Simulation summary

Within r2SCAN, InMg4Pd2Sr [No. 71] is found to have an In–neighbour distance averaged over the 2 closest atoms of 2.707 Å. Within r2SCAN, AlAsIn3N2P [No. 6] is found to have an In–neighbour distance averaged over the 2 closest atoms of 2.234 Å and an Al–neighbour distance averaged over the 2 closest atoms of 2.030 Å. Within r2SCAN, GaIn2Si3Sr6 [No. 5] is found to have an In–neighbour distance averaged over the 2 closest atoms of 2.748 Å and a Ga–neighbour distance averaged over the 2 closest atoms of 2.587 Å.